Computed values

At the HISS level, an O vacancy with added S near the interface of amorphous HfO2 on amorphous InGa3Zn2O8 (0.7 Å into the amorphous InGa3Zn2O8 from interface 1) (remark: one site in one model; a nearby site is lower; a lower state of another sort isn't counted; a lower structure may be missing; includes a wider rearrangement of the stack; an unsure charge correction; not checked against measurements) shows a passivation energy ΔE$_{pass}$ relative to solid orthorhombic S$_{8}$ (negative = exothermic), E$_{F}$ at midgap of amorphous InGa$_{3}$Zn$_{2}$O$_{8}$ of -5.00 eV and a passivation reaction energy (negative if exothermic) from H$_{2}$S, releasing H$_{2}$, Fermi level at mid-gap of amorphous InGa$_{3}$Zn$_{2}$O$_{8}$ of -4.50 eV.

According to HISS, a magnesium–vacancy defect pair ($\mathrm{Mg_{Zn}}$–$\mathrm{V_{In}}$) in InGaZnO$_{4}$ (IGZO) (P2/m) (with its cations ordered, on the In site with 6 O neighbours at a mean 2.19 Å, net spin 2 μB at charge -1 and 1 μB at charge -2) (remark: the same atoms are lower as another defect; this method missed its lab check) has a (-/2-) thermodynamic transition level above the valence band edge of 1.85 eV and a (-/2-) thermodynamic transition level below the conduction band edge of 2.19 eV.

According to r2SCAN+rVV10//rev-vdW-DF2, the elementary step SiH$_{4}$* → SiH$_{3}$* + H* on the Si termination of TaSi$_{2}$(10$\bar{1}$2) at 17.7 nm⁻² Ta precoverage (1.53 nm² cell) (remark: the same calculation in rev-vdW-DF2 missed its lab check on clean surfaces' barriers; an adsorbed state may be short-lived; it may split as it lands; the layer has a lower arrangement that the search missed) has an E$_{TS}$ − E$_{IS}$, with the adsorbed reactant as initial state of 0.05 eV.

At the LAK with a full core hole on r2SCAN geometries level, an O atom (neighbours Zn at 1.96 Å (which has 4 O), Zn at 2.01 Å (4 O), Zn at 2.12 Å (5 O), In at 2.13 Å (5 O)) in a-In-Zn-O (cation ratio In:Zn = 1:3) (defect-free, quenched sample 7, 1 eV broadening, energy scale calibrated to ZnO's measured peak) (remark: not checked against measurements; a learned potential made the glass) shows an O K-edge absorption cross section at the 1st of 2 peaks of 1.10 Mb and an O K-edge XANES peak height (absolute cross section, 2nd of 2 peaks) of 0.36 Mb.

According to G0W0@ωB97X-D3(BJ)//ωB97X-D3(BJ), gaseous Ir(acac)(CO) (name: (acetylacetonato)(carbonyl)iridium) (remark: not checked against measurements) has an ionisation energy of occupied level 13, counted from the highest, degenerate levels grouped of 14.9 eV, an ionisation energy of occupied level 14, counted from the highest, degenerate levels grouped of 15.2 eV, an ionisation energy of occupied level 15, counted from the highest, degenerate levels grouped of 15.3 eV, an ionisation energy of occupied level 16, counted from the highest, degenerate levels grouped of 15.4 eV, an ionisation energy of occupied level 17, counted from the highest, degenerate levels grouped of 15.6 eV and an ionisation energy of occupied level 18, counted from the highest, degenerate levels grouped of 16.7 eV.

According to optB88-vdW//rev-vdW-DF2, the H$_{2}$(a) → 2 H(a) step on a NiAl(100) slab with Al termination (remark: the same calculation in rev-vdW-DF2 missed its lab check) has an E$_{TS}$ − E$_{IS}$, with the adsorbed reactant as initial state of 0.22 eV and an E$_{TS}$ relative to the gas-phase reactant of 0.17 eV.

At the PBE0-D3(BJ) on r2SCAN+rVV10 geometries level, one Kr atom in Ta$_{2}$O$_{5}$ in non-crystalline form (at one cell's bottleneck, in a ring of 6 Ta and 6 O atoms, centred 1.97 Å from the nearest atom of the undisturbed glass, closest contact Kr to O 2.75 Å) (remark: not checked against measurements; a learned potential made the glass; bonds of the glass change) shows a bottleneck energy of the easiest permeation path through the glass, relative to the permeant in vacuum of 2.23 eV and a migration energy E$_{m}$ (deepest site to the peak of the lowest-barrier path across the glass) of 2.09 eV.

According to PW6B95-D3(BJ)//ωB97X-D3(BJ), the reactant complex of the gas-phase reaction MoH2Cp2 + SiF(OSiH3)3 → MoH2CpF + Si(OSiH3)3(cyclo[CHCHCHCHCH]) (singlet; second reactant: a molecular model of a fluoride; surface modeled: silica) (remark: not checked against measurements) has a H − H(separated reactants) at 298 K of -39.4 kJ mol⁻¹.

According to rev-vdW-DF2 on r2SCAN+rVV10 geometries, one CH4 molecule in GeS$_{2}$ in non-crystalline form (remark: not checked against measurements; a learned potential made the glass) has a dissolution energy at the most favourable site (referenced to the free gas, negative for binding, 5-cell median) of -0.28 eV.

According to HSE06, an adatom of K on free-standing monolayer GaSe (remark: depends on the cell's size; not checked against measurements) has an E^f[D^0] with bcc K as the K reservoir of -0.11 eV.

According to rev-vdW-DF2//r2SCAN+rVV10, the etch step (*N)2(*NH)Si(OH) + HF(g) + NH3(g) → (*N)(*NH)SiF(OH) + *NH + NH3(g) (HF breaking the Si-N back bond (to *N), with NH3 as the proton's relay) on β-phase Si$_{3}$N$_{4}$ (0001) surface functionalized with OH at 6.0 groups/nm² and NH at 6.0 groups/nm² (1.50 nm² cell) (remark: r2SCAN+rVV10 missed its lab check on barriers; a higher saddle may lie on the way; the saddle covers only a later part of the step; the saddle covers only part of the step; the surface is metastable, as it has a lower form) has an E$_{a}$,rev (from adsorbed products) of 0.24 eV.

According to r2SCAN+rVV10, a shorted parallel-plate capacitor made of (0001)-oriented WZ Al$_{0.67}$Sc$_{0.33}$N and (111)-oriented, titanium-terminated TiN electrodes (8 cation planes thick, ordered alloy with zigzag chains of the rarer cation, rock-salt TiN strained to fit the film, single domain, with Al in place of the metal of the electrode's first plane at its top interface, polarized toward the top interface) (remark: not checked against measurements; the electrode is strained by up to 5.6%) has an electric field across the film thickness (negative when opposing the polarisation) of 5.6 MV/cm.

According to r2SCAN+rVV10//rev-vdW-DF2, the reaction MoBr4* + Si* → MoBr3* + SiBr* on Si-terminated tetragonal MoSi2(112) precovered with 16.9 Si per nm² (1.24 nm² cell) (remark: the same calculation in rev-vdW-DF2 missed its lab check on clean surfaces' barriers; the surface itself rearranges; the layer rearranges into a lower form than its reference; an adsorbed state may be short-lived; the layer has a lower arrangement that the search missed) has an activation energy relative to the separately adsorbed reactants of 0.31 eV.

At the HSE06 level, a carbon–niobium defect pair ($\mathrm{C_{O}}$–$\mathrm{Nb_{Hf}}$) in baddeleyite-type hafnium oxide (charge 0, spin 1/2, on the O site with 4 Hf at a mean 2.20 Å, about C1 symmetry) (remark: this charge is never the stable one) shows a spin population summed over all C atoms of 0.70 electrons, a spin population summed over all Hf atoms of 0.10 electrons, a spin population summed over all Nb atoms of -0.01 electrons and a spin population summed over all O atoms of 0.22 electrons.

At the HSE06 (partly with r2SCAN force constants) + T-matrix and Boltzmann transport level, a chlorine atom occupying an arsenic lattice site in cubic boron arsenide (charge +2, no free-carrier scattering) (remark: the same calculation in r2SCAN missed its lab check on dopants that give free carriers; rough, as it's largely extrapolated to long waves; from a small supercell, whose images affect the defect strongly; rough, as an atom is too loosely held to be harmonic) shows a lattice thermal conductivity κ$_{L}$ (300 K, 1e21 defects/cm³) of 23.1 W/(m·K).

At the PBE0-D3(BJ)//ωB97X-D3(BJ) level, an intermediate complex in the ligand exchange AlF$_{3}$ + In(CH$_{3}$)$_{3}$ → Al(CH$_{3}$)F$_{2}$ + In(CH$_{3}$)$_{2}$F in the gas phase (singlet, with both the old and the new bonds) (remark: not checked against measurements) shows a H − H(separated reactants) at 298 K of -132.7 kJ mol⁻¹.

According to LAK on r2SCAN geometries, a Zn atom (bonded to 3 O; to 4 O without the defect; 1.76 Å from the defect) at an O vacancy (charge 0; the missing O was bonded to 3 In and 1 Zn; nearest metals In at 1.7 Å, Zn at 1.8 Å, In at 2.1 Å, In at 2.6 Å and Zn at 3.5 Å) in amorphous 2:1:2 indium-gallium-zinc oxide (remark: such values missed their lab check; a learned potential made the glass; the sign means little, as η is near 1) has a ⁶⁷Zn quadrupole coupling constant (C_Q) of -13.7 MHz.

At the r2SCAN molecular dynamics level, a primary knock-on carbon atom in SiC (silicon carbide) (P6$_{3}$mc) (4H polytype, on one of the polytype's inequivalent sites, bonded to 4 Si, 192-atom cell at 0 K, kicked along [-1 0.52 0.48 0.73], 45° from pointing at a bonded neighbour, on a line that passes 0.9 Å from the Si atom 4.3 Å ahead, one trajectory after a recoil of 27.1 eV) shows a displacement of the primary knock-on atom from its lattice site at 2.16 fs of 0.44 angstrom, a displacement of the primary knock-on atom from its lattice site at 3.24 fs of 0.66 angstrom, a displacement of the primary knock-on atom from its lattice site at 4.94 fs of 0.96 angstrom, a displacement of the primary knock-on atom from its lattice site at 7.43 fs of 1.37 angstrom, a displacement of the primary knock-on atom from its lattice site at 10.85 fs of 1.88 angstrom and a displacement of the primary knock-on atom from its lattice site at 16.37 fs of 2.54 angstrom.

At the HSE06 on r2SCAN geometries level, an O atom (bonded to 1 Ga and 2 Zn; 2.76 Å from the defect) at an O vacancy holding two H (charge +2; as one H on metal and a hydroxyl; the missing O was bonded to 3 Ga; nearest metals Ga at 1.5 Å, Zn at 2.9 Å, Ga at 3.0 Å, Ga at 3.0 Å and Ga at 3.0 Å) in amorphous 1:4:1 indium-gallium-zinc oxide (remark: such values missed their lab check; a learned potential made the glass; includes a lasting rearrangement of the glass) shows a ¹⁷O NMR quadrupolar coupling parameter C_Q of 5.12 MHz.

According to PBEsol ΔSCF on HSE06 geometries, a Si atom (bonded to 1 O at 1.67 Å, 1 N at 1.71 Å and 2 Si at 2.30 to 2.32 Å; bonded to the added N; 0.7 Å into the Si from the Si/SiO2 interface at the channel's upper face) at a Si dangling bond (backed by two Si and one O) with added NH2 (charge 0; 0.2 Å into the amorphous SiO2 from the Si/SiO2 interface at the channel's upper face) in a stack of HfO2/SiO2 on Si(001) (remark: atoms' shifts narrowly missed their lab check; one small model of the interface; the frozen core made Si's shifts 12% too large in test molecules) has a Si 2p XPS chemical shift from the mean binding energy inside the defect-free silicon of 0.97 eV, an initial-state component of the Si 2p binding-energy shift, referenced to the average peak position inside the pristine silicon of 0.33 eV and a final-state component of the Si 2p CLS (vs. defect-free Si interior average) of 0.64 eV.

At the r2SCAN + T-matrix and Boltzmann transport level, interstitial B in diamond-cubic Ge (Fd-3m) (charge -1, no free-carrier scattering, 1e20 defects/cm³) (remark: this method missed its lab check on dopants that give free carriers; rough, as its electronic state depends on the k-points) shows a mean defect-induced phonon scattering rate at 0.5 THz of 0.17 ns⁻¹, a mean defect-induced phonon scattering rate at 1 THz of 4.4 ns⁻¹, a mean defect-induced phonon scattering rate at 1.5 THz of 77 ns⁻¹, a mean defect-induced phonon scattering rate at 2 THz of 110 ns⁻¹, a mean defect-induced phonon scattering rate at 3 THz of 83 ns⁻¹ and a mean defect-induced phonon scattering rate at 4 THz of 75 ns⁻¹.

According to harmonic transition-state theory on rev-vdW-DF2, the reaction Rh(EtCp)(chd)* → Rh(chd)* + (EtCp)* on Rh(211) (chd: 1,3-cyclohexadiene) (remark: this method missed its lab check on barriers; an adsorbate's ring lies on the surface, and has nearly left its metal; DFT didn't follow the whole path; the saddle is mainly another motion than the bond's breaking) has a decadic logarithm of the forward rate coefficient in s⁻¹ at 200 °C of 11.6, a decadic logarithm of the forward rate coefficient in s⁻¹ at 300 °C of 11.9 and a decadic logarithm of the forward rate coefficient in s⁻¹ at 400 °C of 12.1.

According to LAK on r2SCAN geometries, an O atom (neighbours Ga at 1.84 Å (which has 4 O), Ga at 1.85 Å (4 O), Ga at 1.92 Å (5 O); 3.8 Å from the defect) at interstitial H (charge -1; as H on metal; nearest metals Ga at 1.6 Å, Ga at 2.6 Å, Ga at 2.7 Å, Ga at 2.8 Å and Zn at 2.9 Å) in a-Ga-Zn-O (cation ratio Ga:Zn = 5:1) (remark: such values missed their lab check; a learned potential made the glass; usually not the lowest form at this charge) has a ¹⁷O NMR quadrupolar coupling parameter C_Q of 5.88 MHz and an electric field gradient asymmetry parameter of 0.55.

At the HSE06 on r2SCAN geometries level, an O atom (bonded to 4 Zn; 2.61 Å from the defect) at an O vacancy holding two H (charge 0; as two H on metals; the missing O was bonded to 4 Zn; nearest metals Zn at 1.8 Å, Zn at 2.1 Å, Zn at 2.4 Å, Zn at 2.8 Å and Ga at 3.4 Å) in amorphous 1:3:6 indium-gallium-zinc oxide (remark: such values missed their lab check; a learned potential made the glass) shows a ¹⁷O NMR quadrupolar coupling parameter C_Q of 1.90 MHz.

At the DD-RSH-CAM level, a molybdenum atom occupying a carbon lattice site in Si$_{2}$CN$_{4}$ (silicon carbodiimide nitride) (Aea2) (remark: less sure for a partly filled d or f shell; the carriers may be the host's own; a charge may not be stable) shows a (-/3-) thermodynamic transition level above the valence band edge of 5.63 eV and a (-/3-) thermodynamic transition level below the conduction band edge of 1.82 eV.

At the RPBE level, an ordered alloy formed by replacing 1 out of every 16 W atoms with Au in W (tungsten) (Im$\bar{3}$m) (neutral W15Au cell of symmetry Pm-3m) shows an average lattice parameter a referred to the host unit cell of 3.204 angstrom.

At the HSE06 level, an O vacancy near the interface of amorphous La2O3 on amorphous SiO2 (0.1 Å into the amorphous SiO2 from interface 2, at a site bonded to 2 La + 1 Si) (remark: one site in one model) shows a net spin moment, q = +2 of 0.00 μ_B and a smallest La-La interatomic distance across the vacant site (charge state +2) of 3.89 angstrom.

According to PBEsol, a single Ag adatom at a B step (with a triangular microfacet) of Au(111) (remark: the same calculation in r2SCAN+rVV10 missed its lab check on metal adatoms) has an adatom adsorption energy at the lower step edge, referenced to the isolated atom (negative if bound) of -3.015 eV.

At the DD-RSH-CAM level, a gallium atom occupying a zinc lattice site in ordered Mg$_{0.5}$Zn$_{0.5}$Se (P$\bar{4}$m2) (an ordered alloy) (remark: a lower state may be missing; a further charge may be stable; this method missed its lab check) shows a highest stable charge state of 1 e and a q$_{min}$ (lowest stable charge state) of -1 e.

According to harmonic transition-state theory on RPBE//rev-vdW-DF2, the decomposition of surface-bound HCOOH to surface-bound HCOO and H on Ru(0001) with 4.9 coadsorbed C$_{2}$H$_{5}$ per nm² (1.02 nm² cell) (remark: the layer has a lower arrangement that the search missed; the search may have missed a lower arrangement of the layer) has a log10 of the backward rate constant in site⁻¹ s⁻¹ at 300 °C and unit coverages of 0.3.

At the rev-vdW-DF2 level, the H adatom on single-layer 1T-PtS$_{2}$ (remark: the same calculation in r2SCAN+rVV10 missed its lab check on barriers) shows a lowest-barrier direction's hop activation energy of 0.593 eV.

At the r2SCAN ΔSCF on r2SCAN+rVV10 geometries level, an F atom (in F4W; bonded to W; one of 2 alike) of the adsorbed product of the step WF5* → WF4* + F* (earlier: WF6 dissociates at its bond to F) on Al$_{2}$O$_{3}$(0001) (α phase, clean surface) (coverage 0.73 per nm²) (remark: not checked against measurements; the product may have lower forms) shows an initial-state contribution to the fluorine 1s chemical shift from fluorine bonded to tungsten in WF$_{6}$ vapour of -1.58 eV.